First-principles data

compound  symmetry  method  E_form [eV atom⁻¹]
ordered Hf0.8Zr0.2C  No. 166  DFT (PBEsol)  -1.0